Computed values

compound & space group & system & theory & MFA Curie temperature from disordered spin configurations [K] \\
\hline
Zr₃Fe₅Al & P6₃/mcm & transition: Curie & r2SCAN disordered spins & 2032 \\